Calculated properties

crystal & symmetry & method & volume [Å3/atom] \\
\hline
trigonal Ba1 Be2 P2 & P$\bar{3}$m1 & r²SCAN & 18.9 \\